Computed values

With HSE06, we obtain for Li incorporated on the Ga sublattice (LiGa) in gallium nitride (GaN) (charge +1, spin 3/2, about Cs symmetry, nucleus: Ga with 4 N at 1.93 to 1.95 Å, 1.95 Å from the atom with the most spin, mean of 2 alike) (remark: a lower, rearranged state exists; the ground state is unsure) a ⁶⁹Ga quadrupole coupling constant of 15.0 MHz, an asymmetry parameter of the electric-field-gradient (EFG) tensor of 0.17, a net unpaired spin inside the atomic Voronoi polyhedron of -0.005 electrons, a s contribution to the site's PAW-sphere spin magnetisation of -0.006 electrons, a net p-electron spin within the atom's projector augmented-wave sphere of -0.007 electrons and a d-projected spin magnetization within the atom's PAW sphere of 0.011 electrons.